Calculated properties

DFT (PBEsol) run on intermetallic AgInSn (Ima2, No. 46) finished: electron-phonon resistivity at 300 K = 15.7 uOhm cm
DFT (PBEsol) run on Ti2HfCN2 (Imm2, No. 44), on the lattice of Ti2NbCN2 finished: electron-phonon resistivity at 300 K = 13.2 uOhm cm
r2SCAN meta-GGA run on PdNi3Si4 (palladium nickel silicide) (Amm2, No. 38) finished: electron-phonon resistivity at 300 K = 12.6 uOhm cm
r2SCAN meta-GGA run on intermetallic TiMoRu3Ni3 (P4mm, No. 99) finished: electron-phonon resistivity at 300 K = 24.3 uOhm cm
DFT (PBEsol) run on BaRu2AsP (I4mm) finished: electron-phonon resistivity at 300 K = 24.1 uOhm cm
r2SCAN meta-GGA run on CoGaGe (F-43m) finished: electron-phonon resistivity at 300 K = 21.8 uOhm cm
DFT (PBEsol) run on LaYGe2 (Amm2) finished: electron-phonon resistivity at 300 K = 49.7 uOhm cm
DFT (PBEsol) run on intermetallic YHfRuAg (P4mm, No. 99) finished: electron-phonon resistivity at 300 K = 23.3 uOhm cm
r2SCAN meta-GGA run on intermetallic W2Rh2CuAl3 (P4mm, No. 99), on the lattice of W2Ag2CuAl3 finished: electron-phonon resistivity at 300 K = 58.2 uOhm cm
r2SCAN meta-GGA run on RuCo2Al3 (P4/mmm) finished: electron-phonon resistivity at 300 K = 6.4 uOhm cm
DFT (PBEsol) run on intermetallic WPt3 (P63/mmc, No. 194) finished: electron-phonon resistivity at 300 K = 21.1 uOhm cm
DFT (PBEsol) run on V3Mo3Al2C4 (vanadium molybdenum aluminum carbide) (P3m1, No. 156) finished: electron-phonon resistivity at 300 K = 59.6 uOhm cm
r2SCAN meta-GGA run on intermetallic Y3Au2CuAl3 (P-62m, No. 189) finished: electron-phonon resistivity at 300 K = 25.8 uOhm cm
DFT (PBEsol) run on NiCo2Si2 (nickel cobalt silicide) (P3m1, No. 156) finished: electron-phonon resistivity at 300 K = 16.5 uOhm cm
r2SCAN meta-GGA run on intermetallic HfTiNbAu (P4mm, No. 99) finished: electron-phonon resistivity at 300 K = 29.1 uOhm cm
r2SCAN meta-GGA run on intermetallic Ta2W5 (R-3m, No. 166) finished: electron-phonon resistivity at 300 K = 4.8 uOhm cm
r2SCAN meta-GGA run on intermetallic SrIn2 (Imma, No. 74) finished: electron-phonon resistivity at 300 K = 42.7 uOhm cm
DFT (PBEsol) run on TiNi6In (P4/mmm), on the lattice of VNi6In finished: electron-phonon resistivity at 300 K = 16.1 uOhm cm
DFT (PBEsol) run on intermetallic Ti2Ru (P4/mmm, No. 123) finished: electron-phonon resistivity at 300 K = 39.1 uOhm cm
r2SCAN meta-GGA run on Ta4ON (I-4m2, No. 119), on the lattice of Ta4CN finished: electron-phonon resistivity at 300 K = 31.2 uOhm cm
r2SCAN meta-GGA run on intermetallic Ru4RhAg (P-6m2, No. 187) finished: electron-phonon resistivity at 300 K = 15.1 uOhm cm
DFT (PBEsol) run on ScHf2B6 (P6/mmm) finished: electron-phonon resistivity at 300 K = 5.7 uOhm cm
r2SCAN meta-GGA run on hcp scandium finished: electron-phonon resistivity at 300 K = 57.0 uOhm cm; vs expt.: resistivity 56 μΩ cm (290 to 300 K)
DFT (PBEsol) run on W2Cu3Zn (P4/mmm), on the lattice of W2Ir3Zn finished: electron-phonon resistivity at 300 K = 17.6 uOhm cm